DFT-r2SCAN predicts that MnCoGe$_2$ [P2$_1$/m, No. 11] has a largest atomic magnetic moment of 3.43 μ_B, a saturation magnetization of 0.00 T, a magnitude of the spin polarization at the Fermi level of 0.00 % and a ferromagnetic stabilization energy relative to the lowest competing magnetic order of -8 meV per magnetic atom.
r2SCAN+rVV10 gives SnGe2Sb [P-3m1] a volumetric mass density of 6.23 g cm⁻³, an energy above the convex hull of competing phases of 36 meV atom⁻¹, a crystal binding energy relative to isolated atoms of 3.57 eV/atom and a density of states at the Fermi level of 0.21 per eV per atom.